the reaction ScCp2Cl(g) + 8/3 SiH3Cl(g) → ScSi(s) + 1/6 SiCl4(g) + 2 CpH(g) + 3/2 SiCl2(g) + 3 H2(g) was studied in rev-vdW-DF2 (remark: this method missed its lab check, putting depositions too far uphill), where its reaction energy without zero-point or thermal corrections equals 3.60 eV, its reaction free energy ΔG(T = 200 °C, pi = 1 bar for each gas) equals 1.67 eV, its reaction free energy ΔG(T = 300 °C, pi = 1 bar for each gas) equals 1.29 eV and its reaction free energy ΔG(T = 400 °C, pi = 1 bar for each gas) equals 0.91 eV.

the reaction Mo((CH3)3CN)2(N(CH3)2)2(g) + 4 SiH3Cl(g) → MoSi2(s) + (CH3)3CNH2(g) + CH3C(CH2)CH3(g) + 2 CH3NCH2(g) + 2 SiCl2(g) + 13/2 H2(g) + 1/2 N2(g) was studied in RPBE//rev-vdW-DF2 (remark: this method missed its lab check, putting depositions too far uphill), where its reaction energy without zero-point or thermal corrections equals 2.62 eV, its reaction free energy ΔG(T = 200 °C, pi = 1 bar for each gas) equals -3.04 eV, its reaction free energy ΔG(T = 300 °C, pi = 1 bar for each gas) equals -4.08 eV and its reaction free energy ΔG(T = 400 °C, pi = 1 bar for each gas) equals -5.14 eV.

Within rev-vdW-DF2, the reaction Ni(iPr-dad)2(g) + 10 CH3CH(CH3)OH(g) → Ni(s) + 10 CH3C(CH3)O(g) + 4 HCN(g) + 12 CH4(g) (iPr-dad: 1,4-diisopropyl-1,4-diazabutadiene) (remark: this method missed its lab check, putting depositions too far uphill) is found to have a reaction energy without zero-point or thermal corrections of 4.43 eV, a reaction free energy ΔG(T = 200 °C, pi = 1 bar for each gas) of -9.06 eV, a reaction free energy ΔG(T = 300 °C, pi = 1 bar for each gas) of -11.50 eV and a reaction free energy ΔG(T = 400 °C, pi = 1 bar for each gas) of -13.92 eV.

the reaction CoCp2(g) + 2/3 Si3H8(g) → CoSi2(s) + 5 C2H2(g) + 8/3 H2(g) was studied in RPBE//rev-vdW-DF2 (remark: this method missed its lab check, putting depositions too far uphill), where its reaction energy without zero-point or thermal corrections equals 7.74 eV, its reaction free energy ΔG(T = 200 °C, pi = 1 bar for each gas) equals 3.16 eV, its reaction free energy ΔG(T = 300 °C, pi = 1 bar for each gas) equals 2.32 eV and its reaction free energy ΔG(T = 400 °C, pi = 1 bar for each gas) equals 1.47 eV.

Within rev-vdW-DF2, the reaction Cu(hfac)(cod)(g) + 11/6 [AlH(CH3)2]3(g) → CuAl2(s) + AlH2(hfac)(g) + 5/2 Al(CH3)3(g) + cod(g) + 7/2 CH4(g) (cod: 1,5-cyclooctadiene, hfac: hexafluoroacetylacetonate) (remark: this method missed its lab check, putting depositions too far uphill) is found to have a reaction energy without zero-point or thermal corrections of -1.53 eV, a reaction free energy ΔG(T = 200 °C, pi = 1 bar for each gas) of -4.80 eV, a reaction free energy ΔG(T = 300 °C, pi = 1 bar for each gas) of -5.47 eV and a reaction free energy ΔG(T = 400 °C, pi = 1 bar for each gas) of -6.13 eV.

the reaction Ir(C2H4)2Cp(g) + 11/8 O2(g) → Ir(s) + 3/4 CpH(g) + 2 C2H4(g) + 5/4 CO2(g) + 1/4 H2O(g) was studied in RPBE//rev-vdW-DF2 (remark: this method missed its lab check, putting depositions too far uphill), where its reaction energy without zero-point or thermal corrections equals -5.93 eV, its reaction free energy ΔG(T = 200 °C, pi = 1 bar for each gas) equals -7.39 eV, its reaction free energy ΔG(T = 300 °C, pi = 1 bar for each gas) equals -7.67 eV and its reaction free energy ΔG(T = 400 °C, pi = 1 bar for each gas) equals -7.96 eV.

the reaction Rh(C2H4)2(acac)(g) + 47/6 O3(g) → Rh(s) + 9 CO2(g) + 15/2 H2O(g) (acac: acetylacetonate) was studied in optB88-vdW//rev-vdW-DF2 (remark: this method missed its lab check, putting depositions too far uphill), where its reaction energy without zero-point or thermal corrections equals -59.72 eV, its reaction free energy ΔG(T = 200 °C, pi = 1 bar for each gas) equals -64.47 eV, its reaction free energy ΔG(T = 300 °C, pi = 1 bar for each gas) equals -65.51 eV and its reaction free energy ΔG(T = 400 °C, pi = 1 bar for each gas) equals -66.54 eV.